Simulation summary

r2SCAN predicts that CuZn₂AlSe₄ (space group I-42m) has a bulk modulus B0 of 68 GPa. PBEsol predicts that Ta₈MoGa₂Sn (space group Cccm) has a bulk modulus B0 of 196 GPa. r2SCAN+rVV10 predicts that MgGa2Te2 (space group I41/amd) has a bulk modulus B0 of 43 GPa. PBEsol gives RhPdBe2 (space group Fm-3m) a bulk modulus B0 of 214 GPa. r2SCAN+rVV10 gives BiSbPo (space group P3m1) a bulk modulus B0 of 37 GPa. r2SCAN+U predicts that TlMnO₂ (space group P-1) has a bulk modulus B0 of 28 GPa. r2SCAN+U predicts that Cu₃O₄ (space group P4/m) has a bulk modulus B0 of 47 GPa. r2SCAN predicts that Nb₆PtPb (space group F4₁32) has a bulk modulus B0 of 186 GPa. r2SCAN gives defect pyrochlore silver metaantimonate a bulk modulus B0 of 149 GPa. r2SCAN+rVV10 predicts that CdIn₂SnAs₄ (space group I-4) has a bulk modulus B0 of 59 GPa. r2SCAN+U gives Hg₄Fe₂In₃Cr₃O₁₆ (space group R-3m) a bulk modulus B0 of 159 GPa. r2SCAN+rVV10 predicts that ZnIn (space group P6₃/mmc) has a bulk modulus B0 of 60 GPa. PBEsol gives AcMgCdAl₂ (space group P4₂/mmc) a bulk modulus B0 of 60 GPa. PBEsol predicts that Na₂Zn₁₇ (space group R-3m) has a bulk modulus B0 of 71 GPa. r2SCAN gives LaZn₃Si (space group I4mm) a bulk modulus B0 of 85 GPa. r2SCAN predicts that Ca₂SnSiO₄I₂ (space group P-1) has a bulk modulus B0 of 27 GPa. r2SCAN+rVV10 gives SnGeTeSe (space group R3m) a bulk modulus B0 of 36 GPa. r2SCAN gives LaScSb₂ (space group R-3m) a bulk modulus B0 of 62 GPa. r2SCAN gives BiB₂S₄ (space group P4/nnc) a bulk modulus B0 of 40 GPa. r2SCAN+U+rVV10 gives CuTeCl₅ (space group P4/n) a bulk modulus B0 of 16 GPa. r2SCAN+rVV10 gives W₇Se₆S₈ (space group P-62c) a bulk modulus B0 of 51 GPa. PBEsol predicts that cubic Laves phase TaBe₂ has a bulk modulus B0 of 175 GPa. r2SCAN predicts that ε-oxovanadium(V) phosphate (space group Cc) has a bulk modulus B0 of 58 GPa. PBEsol predicts that Hf₁₂Ti₈Be₂Ga₅Sb₉ (space group P-62m) has a bulk modulus B0 of 131 GPa. r2SCAN+rVV10 gives TlHg2Cl5 (space group P21/m) a bulk modulus B0 of 18 GPa. r2SCAN+rVV10 predicts that MgRh2Se4 (space group Fd-3m) has a bulk modulus B0 of 92 GPa. r2SCAN predicts that Pd₃S₄ (space group Fd-3m) has a bulk modulus B0 of 114 GPa. r2SCAN gives NaNbO₂ (space group R3m) a bulk modulus B0 of 160 GPa. r2SCAN gives ThOs₂P₂ (space group P3₂21) a bulk modulus B0 of 201 GPa. r2SCAN predicts that CsAmO₄ (space group P2₁/c) has a bulk modulus B0 of 46 GPa. r2SCAN gives Sn₁₁GeSe₂₄ (space group P-3m1) a bulk modulus B0 of 38 GPa. r2SCAN+rVV10 gives KNaRuOsO₆ (space group R-3) a bulk modulus B0 of 90 GPa.